| compound | symmetry | system | method | remark | result |
|---|---|---|---|---|---|
| cubic lithium platinum chloride (Li2PtCl6) | Fm-3m | - | DFT-LDA | - | direction-averaged hole mass mh (harmonic mean) 1.885 mₑ |
| Mg2ZnCdO4 | P1 | P1 order | vdW-DF2 | doubtful | direction-averaged hole mass mh (harmonic mean) 1.433 mₑ |
| tetragonal NiSr2SeO6 | I4/m | - | r²SCAN | not the ground state; doubtful | direction-averaged hole mass mh (harmonic mean) 3.187 mₑ |
| monoclinic BiRh2AsS2 | P2_1 | - | TASK | - | direction-averaged hole mass mh (harmonic mean) 0.382 mₑ |
| monoclinic Sn4H8N2S2 | C2/c | +2% biaxial strain in the (001) plane, other dimensions held | r²SCAN | - | direction-averaged hole mass mh (harmonic mean) 2.667 mₑ |
| triclinic Ge2H7N3O2 | P-1 | - | TASK | doubtful | direction-averaged hole mass mh (harmonic mean) 3.577 mₑ |
| monoclinic C7H8N4S | P2_1 | - | r2SCAN+D3(BJ) | doubtful: the cell isn't fully relaxed | direction-averaged hole mass mh (harmonic mean) 3.582 mₑ |
| orthorhombic Sr2Ba2NaB3N6 | Fmmm | - | rev-vdW-DF2 | - | direction-averaged hole mass mh (harmonic mean) 0.705 mₑ |
| orthorhombic barium disilicide | Pnma | +2.4% biaxial strain in the (100) plane | GGA-PBEsol | - | direction-averaged hole mass mh (harmonic mean) 0.483 mₑ; ΔE vs. the undeformed cell 6.620 meV per atom; mean in-plane stress (negative in compression) 1.549 GPa |
| tetragonal BeMg3N2O | P4/mmm | - | HISS | doubtful | direction-averaged hole mass mh (harmonic mean) 1.095 mₑ |
| rhombohedral lead tin sulfide (Pb4SnS5) | R-3m | - | r²SCAN | doubtful | direction-averaged hole mass mh (harmonic mean) 0.125 mₑ |
| trigonal PbAs2O6 | P-31m | on the lattice of PbV2O6 | GGA-PBEsol | - | direction-averaged hole mass mh (harmonic mean) 0.635 mₑ |